| compound | space group | system | functional | result |
|---|---|---|---|---|
| MoSi3C4 | P3m1 | neutral carbon vacancy (site 3 of 4), calculated in a cell of 32 atoms | LAK | density of states within about 0.4 eV of the Fermi level 0.319 states/eV per atom |
| ZrTiSn3Se10 | Cm | - | DFT (LDA) | density of states within about 0.4 eV of the Fermi level 0.283 states/eV per atom |
| KNi2Se2 | I4/mmm | neutral nickel vacancy, calculated in a cell of 25 atoms | DFT (LDA) | density of states within about 0.4 eV of the Fermi level 1.075 states/eV per atom |
| NbMnSi | P-62m | - | DFT-PBEsol | density of states within about 0.4 eV of the Fermi level 0.758 states/eV per atom; spin polarisation near the Fermi level 19.19 %; largest spin moment on one atom 0.694 μB |
| Ba2TaSnO6 | Fm-3m | - | DFT (r2SCAN) | density of states within about 0.4 eV of the Fermi level 0.169 states/eV per atom |
| TaSi4C5 | P3m1 | arsenic at the carbon position (site 5 of 5), 1-in-20 replacement | DFT-PBE | density of states within about 0.4 eV of the Fermi level 0.193 states/eV per atom |
| In2NAs | R3m | neutral indium antisite on the arsenic site, calculated in a cell of 28 atoms | vdW-DF-cx | density of states within about 0.4 eV of the Fermi level 0.170 states/eV per atom |
| CsOs2O6 | I41/amd | Rb substituting for Cs, 1 in 4 | DFT-PBE | density of states within about 0.4 eV of the Fermi level 0.608 states/eV per atom |
| SrFeO2 | P4/mmm | bismuth at the iron position, 1-in-8 replacement | DFT-PBEsol | density of states within about 0.4 eV of the Fermi level 0.458 states/eV per atom; spin polarisation near the Fermi level -62.33 %; net spin moment of the cell 21.53 μB; largest spin moment on one atom 3.031 μB |
| ordered Hf0.5Ti0.5Se2 | P-3m1 | neutral hafnium vacancy, calculated in a cell of 24 atoms | PBE+D3(BJ) | density of states within about 0.4 eV of the Fermi level 0.504 states/eV per atom |
| MnFePdSi | F-43m | platinum at the palladium position, 25% Pt doping | AM05 | density of states within about 0.4 eV of the Fermi level 0.503 states/eV per atom; spin polarisation near the Fermi level 40.14 %; net spin moment of the cell 19.85 μB; largest spin moment on one atom 3.108 μB |
| YIn3N4 | Pm-3m | neutral yttrium vacancy, calculated in a cell of 32 atoms | DFT (r2SCAN) | density of states within about 0.4 eV of the Fermi level 0.561 states/eV per atom |